{"compound": "Pb4C3Ge", "space_group": "P3m1, trigonal", "method": "r²SCAN+rVV10", "DOS within ~0.2 eV of E_F [states/eV per atom]": 0.268}
{"compound": "YAlO3", "space_group": "R32, rhombohedral", "system": "under uniaxial strain of +1.2% in the [1-100] direction", "method": "DFT-r2SCAN", "strain energy [meV atom⁻¹]": 1.173, "applied uniaxial stress (σ > 0 for tension) [GPa]": 2.730}
{"compound": "ordered Cd0.5Hg0.5S", "space_group": "P3m1, trigonal", "system": "under uniaxial strain of +2% in the [0001] direction", "method": "DFT-PBEsol", "lattice parameter a [Å]": 4.124, "c lattice constant [Å]": 6.885, "density ρ [g cm⁻³]": 6.176, "mean nearest-neighbour distance [Å]": 2.541, "minimum distance from Hg to its nearest neighbors [Å]": 2.551, "maximum distance from Hg to its first-shell neighbors [Å]": 2.558}
{"compound": "D03 Fe3Ga", "space_group": "Fm-3m", "system": "on the lattice of Fe3Al", "method": "DFT-PBE", "mean nearest-neighbour distance [Å]": 2.485, "⟨d⟩ from the Ga site to its 8 NNs [Å]": 2.485}